Simulation summary

According to HSE06-D3(BJ) on r2SCAN+rVV10 geometries, one F atom on defective freestanding ML 1H-MoS2 (single S vacancy in the top plane) (at the penetration transition state) (remark: bonds of the sheet break open) has a magnetic moment from the integrated net spin density of 1 μB, a largest absolute site moment pointing against the main moment, in its PAW sphere of 0.71 μB, a largest site-projected magnetic moment, absolute value within its PAW sphere of 0.73 μB and a computed HOMO–LUMO gap at the Γ point in a periodic sheet of 80 atoms of 0.89 eV.
According to DFT (r2SCAN), the Al-P complex formed by replacing two Mo atoms with one Al and one P in Mo [No. 229] (supercell of 108 sites, pair distance 4.47 Å, ideal sites 4.46 Å apart, 2 shared host neighbours) has a minimum P-Mo distance of 2.72 Å and an off-center displacement of P of 0.01 Å.
At the harmonic transition-state theory on r2SCAN+rVV10//rev-vdW-DF2 level, the reaction Si2H6* → 2 SiH3* on Si-terminated NiSi2(111) precovered with 9.5 Cl per nm² (1.15 nm² cell) (remark: the same calculation in rev-vdW-DF2 missed its lab check on clean surfaces' barriers; the surface itself rearranges; the layer rearranges into a higher form than its reference, and a lower one may exist; no saddle, and the path may rise further) shows a log10 of the forward rate coefficient in s⁻¹ at 200 °C of -27.2, a log10 of the forward rate coefficient in s⁻¹ at 300 °C of -20.2, a log10 of the forward rate coefficient in s⁻¹ at 400 °C of -15.2, a log10 of the reverse reaction rate per site in s⁻¹ at unit coverages and 300 °C of -8.1 and a log10 γ (reaction probability per gas-phase collision with the surface, no blocking by the layer, 300 °C) of -33.1.
At the DFT (PBEsol) level, Pb occupying Au lattice sites at the Σ7 (321)[-111] symmetric tilt grain boundary in fcc Au (GB coverage: 1 Pb/(0.32 nm²), loading: tension along the GB normal, T: 0 K, lateral lattice: fixed, bicrystal: 44 sites, min. width: 5.1 Å, GB spacing: 12 Å) (remark: not checked against measurements; a rearranged structure's, as it gave way in part first, so it may depend much on the loading steps; usually a few % past an instability) shows a σ_ideal (peak normal tensile stress) of 9.8 GPa.